Calculated properties

Ru interstitial in a-SiBCN with 8% H (charge state 0, averaged over cells) was studied in HSE06 on r2SCAN geometries (remark: not checked against measurements; the glass is a bond-switching model; the guest binds to a flaw of the glass in some cells; a saddle is unconfirmed; may be too low, as a lower state was found; an electronic state is unsure), where its diffusion barrier for 10 Å of travel starting at the global-minimum site equals 4.02 eV. an added Mg atom in a-Ta2O5 (charge state +2, averaged over cells) was studied in HSE06 on r2SCAN geometries (remark: not checked against measurements; a learned potential made the glass), where its diffusion barrier for 10 Å of travel starting at the global-minimum site equals 1.75 eV. Within HSE06 on r2SCAN geometries, an extra Ga atom in OSG (SiCOH) with a CH3:Si ratio of 1:3 (charge state +1, averaged over cells) (remark: not checked against measurements; the glass is a bond-switching model) is found to have a diffusion barrier for 10 Å of travel starting at the global-minimum site of 0.47 eV. Within r²SCAN, an interstitial Na atom in a-SiC:H with 42% H (charge state +1, averaged over cells) (remark: not checked against measurements; the glass is a bond-switching model) is found to have a diffusion barrier for 10 Å of travel starting at the global-minimum site of 0.75 eV. Within r2SCAN+rVV10 on r2SCAN geometries, an added Mg atom in a-SiO2 (charge state +2, averaged over cells) (remark: not checked against measurements; a learned potential made the glass) is found to have a diffusion barrier for 10 Å of travel starting at the global-minimum site of 1.30 eV. Within DD-PBE0 on r2SCAN geometries, an added Al atom in a-La2O3 (charge state +3, averaged over cells) (remark: not checked against measurements; a learned potential made the glass; may be too low, as a lower state was found; a lower path may be missing) is found to have a diffusion barrier for 10 Å of travel starting at the global-minimum site of 5.73 eV. Within r²SCAN, an added Li atom in a-Si2N2O (charge state +1, averaged over cells) (remark: not checked against measurements; a learned potential made the glass; may be too low, as a lower state was found; the guest binds to a flaw of the glass in some cells) is found to have a diffusion barrier for 10 Å of travel starting at the global-minimum site of 1.34 eV. Within DD-PBE0 on r2SCAN geometries, an additional Cu atom in organosilicate glass (SiCOH) with a 25% fraction of CH2 bridging groups (charge state 0, averaged over cells) (remark: not checked against measurements; the glass is a bond-switching model; a saddle is unconfirmed) is found to have a diffusion barrier for 10 Å of travel starting at the global-minimum site of 0.95 eV. Within HSE06 on r2SCAN geometries, Ca interstitial in a-SiBCN with 8% H (charge state 0, averaged over cells) (remark: not checked against measurements; the glass is a bond-switching model; the guest binds to a flaw of the glass in some cells; a lower path may be missing) is found to have a diffusion barrier for 10 Å of travel starting at the global-minimum site of 2.64 eV. an added Cu atom in a-Ta2O5 (charge state +2, averaged over cells) was studied in r²SCAN (remark: not checked against measurements; a learned potential made the glass), where its diffusion barrier for 10 Å of travel starting at the global-minimum site equals 1.61 eV. Within DD-PBE0 on r2SCAN geometries, an added Mo atom in a-Zr2Al2O7 (charge state +3, averaged over cells) (remark: not checked against measurements; a learned potential made the glass; a lower path may be missing; a saddle is unconfirmed) is found to have a diffusion barrier for 10 Å of travel starting at the global-minimum site of 5.89 eV. an extra Na atom in organosilicate glass (SiCOH) with CH2 as a quarter of its bridges (charge 0, mean over cells) was studied in r2SCAN+rVV10 on r2SCAN geometries (remark: not checked against measurements; the glass is a bond-switching model; charge or spin leaves the guest in some cells), where its diffusion barrier for 10 Å of travel starting at the global-minimum site equals 0.65 eV. Within PBEsol on r2SCAN geometries, an extra Ga atom in hydrogenated amorphous silicon nitride (SiN:H) with 20% H (charge +1, mean over cells) (remark: not checked against measurements; the glass is a bond-switching model; a lower path may be missing; the guest binds to a flaw of the glass in some cells) is found to have a diffusion barrier for 10 Å of travel starting at the global-minimum site of 1.91 eV. Within HSE06 on r2SCAN geometries, an added Cu atom in a-MgAl2O4 (charge state +1, averaged over cells) (remark: not checked against measurements; a learned potential made the glass) is found to have a diffusion barrier for 10 Å of travel starting at the global-minimum site of 1.64 eV. an added Cu atom in a-Y2Si2O7 (charge state 0, averaged over cells) was studied in PBEsol on r2SCAN geometries (remark: not checked against measurements; a learned potential made the glass; charge or spin leaves the guest in some cells; a saddle is unconfirmed), where its diffusion barrier for 10 Å of travel starting at the global-minimum site equals 1.28 eV. an extra Ca atom in OSG (SiCOH) with a CH3:Si ratio of 1:3 (charge state +2, averaged over cells) was studied in HSE06 on r2SCAN geometries (remark: not checked against measurements; the glass is a bond-switching model), where its diffusion barrier for 10 Å of travel starting at the global-minimum site equals 1.25 eV. Within r2SCAN+rVV10 on r2SCAN geometries, an extra germanium atom in fluorosilicate glass (SiOF) with F content of 7% (charge state +1, averaged over cells) (remark: not checked against measurements; the glass is a bond-switching model) is found to have a diffusion barrier for 10 Å of travel starting at the global-minimum site of 0.70 eV. an extra Cu atom in amorphous TiO2 (charge +1, mean over cells) was studied in r²SCAN (remark: not checked against measurements; a learned potential made the glass), where its diffusion barrier for 10 Å of travel starting at the global-minimum site equals 1.14 eV. Within DD-PBE0 on r2SCAN geometries, an added Cs atom in a-Si3N4 (charge state +1, averaged over cells) (remark: not checked against measurements; a learned potential made the glass; the guest binds to a flaw of the glass in some cells; a lower path may be missing) is found to have a diffusion barrier for 10 Å of travel starting at the global-minimum site of 7.89 eV. Within r²SCAN, an added K atom in a-ZrO2 (charge state +1, averaged over cells) (remark: not checked against measurements; a learned potential made the glass; a lower path may be missing) is found to have a diffusion barrier for 10 Å of travel starting at the global-minimum site of 3.79 eV. Within DD-PBE0 on r2SCAN geometries, an added Ru atom in a-Ga2O3 (charge state +3, averaged over cells) (remark: not checked against measurements; a learned potential made the glass; a saddle is unconfirmed; a lower path may be missing) is found to have a diffusion barrier for 10 Å of travel starting at the global-minimum site of 4.69 eV. Within r2SCAN+rVV10 on r2SCAN geometries, Rh interstitial in hydrogenated amorphous silicon carbonitride (a-SiCN:H, 39 at.% H) (charge state 0, averaged over cells) (remark: not checked against measurements; the glass is a bond-switching model) is found to have a diffusion barrier for 10 Å of travel starting at the global-minimum site of 1.79 eV. Within r²SCAN, a single Na impurity atom in glassy SiOₓ with x = 1.75 (charge state +1, averaged over cells) (remark: not checked against measurements; the glass is a bond-switching model) is found to have a diffusion barrier for 10 Å of travel starting at the global-minimum site of 0.64 eV. an added Pb atom in a-SiO2 (charge state +1, averaged over cells) was studied in r2SCAN+rVV10 on r2SCAN geometries (remark: the same calculation in r2SCAN missed its lab check; a learned potential made the glass), where its diffusion barrier for 10 Å of travel starting at the global-minimum site equals 0.90 eV.